Computed values

Formula & Symmetry & System & Method & Remark & Result \\
\hline
Li8GeO6 & P63cm & +0.5% uniaxial strain along [1-100] & PBEsol & - & direction-averaged hole mass mh (harmonic mean) 2.227 m_e; total energy per atom referenced to zero strain 0.084 meV atom⁻¹; uniaxial stress (tension positive) 0.609 GPa \\
tetragonal Ba₃HfTi₂O₉ & P4mm & uniaxially strained by -1% along [001] & r2SCAN+rVV10 & doubtful & direction-averaged hole mass mh (harmonic mean) 1.276 m_e; total energy per atom referenced to zero strain 1.211 meV atom⁻¹; uniaxial stress (tension positive) -3.060 GPa \\
cubic SnZrO₃ & Pm3̄m & constrained to the PbZrO₃ lattice & PBEsol & - & direction-averaged hole mass mh (harmonic mean) 0.382 m_e; Voigt–Reuss–Hill shear modulus 75.72 GPa; Young's modulus (Voigt–Reuss–Hill average) 197.0 GPa; single-crystal elastic constant C11 316.1 GPa; single-crystal elastic constant C12 89.51 GPa \\
monoclinic ScGaAl₂N₄ & Pm & - & PBEsol & doubtful & direction-averaged hole mass mh (harmonic mean) 1.504 m_e \\
Sn3Ge2SiN8 & Pm & - & PBEsol & doubtful & direction-averaged hole mass mh (harmonic mean) 1.957 m_e \\
rhombohedral Li₅F₃Cl₂ & R3̄m & - & PBEsol & - & direction-averaged hole mass mh (harmonic mean) 0.846 m_e \\
orthorhombic SnF₂Br₂ & Cmmm & - & r2SCAN+D3(BJ) & doubtful & direction-averaged hole mass mh (harmonic mean) 3.304 m_e \\
InGaS₂ & - & two-dimensional crystal & r2SCAN & doubtful & direction-averaged hole mass mh (harmonic mean) 3.547 m_e \\